First-principles data

According to DFT-r2SCAN, a (101)-oriented surface of BaCaGa (P4/nmm, #129) (4.3 Å slab) has an electron work function of 2.4 eV.
At the DFT-r2SCAN level, a (001) film of Au4Cu2Zn3 (about 12 Å thick (on the ordered crystal's own axes), with Pd for the outermost Au) shows an electron work function of 4.5 eV.
According to DFT-HSE06, a (0001)-oriented slab of Ir4Co (≈11-Å-thick layer, film plane {111} in the underlying cubic frame, outermost Ir exchanged for Pt) (remark: doubtful) has an electron work function of 5.6 eV.
According to DFT-PBEsol, the (100) surface of Ac4CoCl5 (Immm) (6.0 Å film) has an electron work function of 2.6 eV.